| compound | symmetry | system | functional | remark | work function [eV] | measured |
|---|---|---|---|---|---|---|
| (110) γ-nickel surface | - | thickness t = 3.7 Å | DFT (PBEsol) | - | 4.59 | work function 5.04 eV (fcc, single crystal, (110) face, photoemission) |
| (010) monoclinic Ni2PI surface | Cm | thickness t = 3.7 Å | DFT (PBE) | - | 4.69 | - |
| In3Y | - | (111) thin film, ≈11 Å thick, In → Pb substitution at the outermost In sites | HSEsol | doubtful: this k-mesh is coarse for a metal | 3.69 | - |
| Au3Li | - | (111) thin film, ~9 Å thick | DFT-LDA | - | 4.91 | - |
| (001) FeSi-type osmium monosilicide surface | - | thickness t = 7.1 Å | PW91 | - | 4.88 | - |
| LaIrP | I41md | (110) surface, 4.4 Å film | optB88-vdW | - | 3.14 | - |
| GaIn3Se3S | - | indium-site lead (next to 1 In and 3 Se) in a sheet, x_Pb = 8.33% | DFT-LDA | doubtful | 4.94 | - |
| (10-10) C14 Os2Zr surface | - | thickness t = 9.0 Å | r2SCAN meta-GGA | - | 3.99 | - |
| WMoTe4 | - | sheet | rSCAN | - | 4.71 | - |
| (001) orthorhombic Mo2TiSi6 surface | C222 | thickness t = 19.4 Å | DFT (PBEsol) | - | 4.40 | - |
| (001) orthorhombic ZnMn2S3 surface | Immm | thickness t = 5.3 Å | DFT (PBEsol) | not the ground state | 4.63 | - |
| (110) tetragonal In2CuAu3 surface | P4mm | thickness t = 10.0 Å | WC | - | 4.60 | - |
| (11-20) rhombohedral Pb2CdHg2Ni surface | R-3m | thickness t = 7.0 Å | DFT (PBE) | - | 3.60 | - |
| (11-20) rhombohedral NbZrC2 surface | R-3m | thickness t = 6.4 Å | DFT (PBE) | - | 3.60 | - |
| (110) cubic scandium(III) nitride surface | - | thickness t = 11.1 Å | DFT (PBEsol) | - | 3.19 | - |
| GaTi2Si | - | (010) thin film, thickness ≈ 10 Å, indices referred to the ordered cell, Cd substituted for the outermost Ga | DFT-LDA | doubtful | 4.41 | - |